Calculated properties

Ti-Co-In compound Ti2CoIn (C2/m), (110) slab, 9.0 Å thin film | HSE06 | calculated band gap: 0.0 eV
InGaSe2 (P3m1), sheet, 1 layer | vdW-DF-cx | cleaving energy: 0.3 J/m^2